| Formula | Symmetry | Functional | Electron effective mass [m_0] |
|---|---|---|---|
| (H3O)BePO4 | Pna21 | r2SCAN | 0.55 |